{"formula": "gaseous InH2Et", "case": "name: ethyldihydridoindium", "xc": "ωB97X-D3(BJ)", "zero-point vibrational energy (ZPVE) [eV]": 2.077}
{"formula": "gaseous SiI3⁺", "case": "singlet, cation of: triiodosilyl radical", "xc": "ωB97X-D3(BJ)", "zero-point vibrational energy (ZPVE) [eV]": 0.100}
{"formula": "gaseous AlH3(C2H4)", "case": "name: (ethylene)trihydridoaluminium", "xc": "ωB97X-D3(BJ)", "zero-point vibrational energy (ZPVE) [eV]": 2.014}
{"formula": "gaseous VH2⁺", "case": "quintet, rearranged, cation of: vanadium dihydride", "xc": "ωB97X-D3(BJ)", "zero-point vibrational energy (ZPVE) [eV]": 0.393}
{"formula": "gaseous ScMe2⁺", "case": "singlet, cation of: dimethylscandium", "xc": "ωB97X-D3(BJ)", "zero-point vibrational energy (ZPVE) [eV]": 1.833}
{"formula": "gaseous InCl2(OMe)⁻", "case": "doublet, anion of: dichloro(methoxo)indium", "xc": "ωB97X-D3(BJ)", "zero-point vibrational energy (ZPVE) [eV]": 1.157, "minimum harmonic frequency ω_min [cm-1]": 42, "maximum harmonic vibrational wavenumber [cm-1]": 3004}
{"formula": "gaseous WBr4⁻", "case": "quartet, anion of: tungsten tetrabromide", "xc": "ωB97X-D3(BJ)", "zero-point vibrational energy (ZPVE) [eV]": 0.076, "minimum harmonic frequency ω_min [cm-1]": 22, "maximum harmonic vibrational wavenumber [cm-1]": 264}
{"formula": "gaseous Te(NMe2)(OH)", "case": "name: (dimethylamido)(hydroxo)tellurium", "xc": "ωB97X-D3(BJ)", "zero-point vibrational energy (ZPVE) [eV]": 2.628}
{"formula": "gaseous AlF3⁺", "case": "doublet, cation of: aluminium trifluoride", "xc": "ωB97X-D3(BJ)", "zero-point vibrational energy (ZPVE) [eV]": 0.183}
{"formula": "gaseous GaI⁻", "case": "doublet, anion of: gallium monoiodide", "xc": "ωB97X-D3(BJ)", "zero-point vibrational energy (ZPVE) [eV]": 0.010, "harmonic wavenumber (ω_e) [cm-1]": 163}
{"formula": "gaseous ReO3(OMe)", "case": "name: methoxotrioxorhenium", "xc": "ωB97X-D3(BJ)", "zero-point vibrational energy (ZPVE) [eV]": 1.428}
{"formula": "gaseous MoOBr3", "case": "name: tribromooxomolybdenum", "xc": "ωB97X-D3(BJ)", "zero-point vibrational energy (ZPVE) [eV]": 0.163, "minimum harmonic frequency ω_min [cm-1]": 25, "maximum harmonic vibrational wavenumber [cm-1]": 1116}
{"formula": "gaseous TiCpH3", "case": "name: (cyclopentadienyl)trihydridotitanium", "xc": "ωB97X-D3(BJ)", "zero-point vibrational energy (ZPVE) [eV]": 2.821}
{"formula": "gaseous CH2(SiH3)2", "case": "name: 1,3-disilapropane", "xc": "ωB97X-D3(BJ)", "zero-point vibrational energy (ZPVE) [eV]": 2.106}
{"formula": "gaseous SnFBr⁺", "case": "doublet, cation of: bromofluorotin", "xc": "ωB97X-D3(BJ)", "zero-point vibrational energy (ZPVE) [eV]": 0.064}
{"formula": "gaseous Ir(allyl)2", "case": "name: bis(allyl)iridium", "xc": "ωB97X-D3(BJ)", "zero-point vibrational energy (ZPVE) [eV]": 3.890}
{"formula": "gaseous TiEtCl2", "case": "name: dichloro(ethyl)titanium", "xc": "ωB97X-D3(BJ)", "zero-point vibrational energy (ZPVE) [eV]": 1.791}
{"formula": "gaseous GeHF3⁺", "case": "doublet, cation of: trifluorogermane", "xc": "ωB97X-D3(BJ)", "zero-point vibrational energy (ZPVE) [eV]": 0.289, "minimum harmonic frequency ω_min [cm-1]": 214, "maximum harmonic vibrational wavenumber [cm-1]": 930}
{"formula": "gaseous AlMe2(OMe)⁺", "case": "doublet, cation of: methoxodimethylaluminium", "xc": "ωB97X-D3(BJ)", "zero-point vibrational energy (ZPVE) [eV]": 3.049}
{"formula": "gaseous TaCl(OH)", "case": "name: chloro(hydroxo)tantalum", "xc": "ωB97X-D3(BJ)", "remark": "a ground state's spin is unsure", "zero-point vibrational energy (ZPVE) [eV]": 0.374, "minimum harmonic frequency ω_min [cm-1]": 34, "maximum harmonic vibrational wavenumber [cm-1]": 4008}
{"formula": "gaseous InCpCl2⁺", "case": "doublet, rearranged, cation of: dichloro(cyclopentadienyl)indium", "xc": "ωB97X-D3(BJ)", "zero-point vibrational energy (ZPVE) [eV]": 2.311}
{"formula": "gaseous SnH3Et⁺", "case": "doublet, in loosely held pieces, cation of: ethyltrihydridotin", "xc": "ωB97X-D3(BJ)", "zero-point vibrational energy (ZPVE) [eV]": 2.287}
{"formula": "gaseous SiF3(OtBu)⁻", "case": "doublet, in loosely held pieces, anion of: (tert-butoxy)trifluorosilane", "xc": "ωB97X-D3(BJ)", "zero-point vibrational energy (ZPVE) [eV]": 3.524}
{"formula": "gaseous GaMe2(NCO)⁻", "case": "doublet, anion of: (isocyanato)dimethylgallium", "xc": "ωB97X-D3(BJ)", "zero-point vibrational energy (ZPVE) [eV]": 2.265}
{"formula": "gaseous NBr3", "case": "name: nitrogen tribromide", "xc": "ωB97X-D3(BJ)", "zero-point vibrational energy (ZPVE) [eV]": 0.149}
{"formula": "gaseous SbH2(tBu)", "case": "name: (tert-butyl)dihydridoantimony", "xc": "ωB97X-D3(BJ)", "zero-point vibrational energy (ZPVE) [eV]": 3.698}
{"formula": "gaseous guan", "case": "name: the neutral radical of the N,N'-diisopropyl-2-dimethylamidoguanidinato ligand", "xc": "ωB97X-D3(BJ)", "zero-point vibrational energy (ZPVE) [eV]": 7.844}
{"formula": "gaseous SnMe3Et", "case": "name: ethyltrimethyltin", "xc": "ωB97X-D3(BJ)", "zero-point vibrational energy (ZPVE) [eV]": 4.724}
{"formula": "gaseous Si(SiMe3)Cl2⁺", "case": "singlet, cation of: dichloro(trimethylsilyl)silicon", "xc": "ωB97X-D3(BJ)", "zero-point vibrational energy (ZPVE) [eV]": 3.169}
{"formula": "gaseous S2⁺", "case": "doublet, cation of: disulfur", "xc": "ωB97X-D3(BJ)", "zero-point vibrational energy (ZPVE) [eV]": 0.056, "harmonic wavenumber (ω_e) [cm-1]": 908}
{"formula": "gaseous In(SiH3)", "case": "name: (silyl)indium", "xc": "ωB97X-D3(BJ)", "zero-point vibrational energy (ZPVE) [eV]": 0.625, "minimum harmonic frequency ω_min [cm-1]": 260, "maximum harmonic vibrational wavenumber [cm-1]": 2177}
{"formula": "gaseous ReH3⁺", "case": "quartet, cation of: rhenium trihydride", "xc": "ωB97X-D3(BJ)", "zero-point vibrational energy (ZPVE) [eV]": 0.483}